Calculated properties

At the DFT (r2SCAN) level, Pd4Se (P-421c) (at 300 K) shows a frequency at which the normalised accumulated lattice thermal conductivity for 100 nm crystallites reaches 50% of 48 cm^-1 and a frequency at which the normalised accumulated lattice thermal conductivity for 100 nm crystallites reaches 90% of 121 cm^-1.